DFT results

LDA run on YMn2GeSi, (100) film, about 8 Å thick, with Re for the outermost Mn finished: work function = 4.64 eV
LDA run on Sc₂Pd₃Sn₂ (11-20) surface (space group #160), 4.5 Å film finished: work function = 3.86 eV
GGA-PBEsol run on La3RhAu, (110) film, about 12 Å thick (on the ordered crystal's own axes), with Lu for the outermost La finished: work function = 3.15 eV
HSE run on Zr₃FeAl₃Si₂ (10-10) surface (space group #189), 17.1 Å film finished: work function = 3.60 eV
GGA-PBEsol run on ZrMnRh2 (space group Fm-3m), (110) surface, 6.6 Å film finished: work function = 4.43 eV
GGA-PBEsol run on Ir₃Al₄ (0001) surface (space group #166), 20.2 Å film finished: work function = 4.51 eV
GGA-PBEsol run on Ba₂Ag (10-10) surface (space group #164), 4.1 Å film finished: work function = 2.36 eV
GGA-PBEsol run on Hf₃Au₅ (110) surface (space group #123), 7.4 Å film finished: work function = 4.47 eV